Computed values

rutile SnO2 in P42/mnm, complex formed by a Sb-for-Sn substitution and a Ga-for-Sn substitution, charge 0, atom: Sb with 6 O at 1.98 to 2.03 Å, part of the defect
functional: HSE06 ΔSCF on r2SCAN geometries
remark: such values missed their lab check, which had only other elements
Sb 3d binding energy minus that of antimony substituting for tin in charge state +1: -0.47 eV

sinoite (Si2N2O), Sb-for-Si substitution, charge -1, atom: Sb with 1 O at 2.07 Å and 3 N at 2.07 to 2.17 Å, part of the defect
functional: HSE06 ΔSCF on r2SCAN geometries
remark: such values missed their lab check, which had only other elements
Sb 3d binding energy minus that of antimony substituting for silicon in charge state +1: -3.66 eV

c-Si, complex formed by an interstitial N atom and substitutional Sb, charge +2, atom: Sb with 4 Si at 2.57 to 2.69 Å, part of the defect
functional: HSE06 ΔSCF on r2SCAN geometries
remark: such values missed their lab check, which had only other elements; one k-point can split like atoms by about 0.3 eV
Sb 3d binding energy minus that of antimony substituting for silicon in charge state +1: 0.29 eV

zincblende Si0.5Ge0.5, complex formed by a Sb-for-Si substitution and a Ga-for-Si substitution, an ordered alloy, charge 0, atom: Sb with 4 Ge at 2.61 to 2.62 Å, part of the defect
functional: r2SCAN ΔSCF
remark: such values missed their lab check, which had only other elements; one k-point can split like atoms by about 0.3 eV
Sb 3d binding energy minus that of antimony substituting for silicon in charge state +1: -0.30 eV
initial-state Sb 3d binding-energy shift with respect to the Sb_Si defect with charge +1: -0.30 eV
final-state component of the Sb 3d CLS (vs. Sb_Si with q = +1): 0.00 eV